Computed values

crystal	symmetry	case	theory	d<sub>min</sub>(Co–Co) [Å]
Ga<sub>7</sub>CoN<sub>8</sub>	Fmmm, #69	near pair	DFT (r2SCAN)	2.937
Mg<sub>7</sub>CoGe<sub>6</sub>O<sub>21</sub>	P1, #1	long dopant–dopant distance	DFT (r2SCAN)	4.965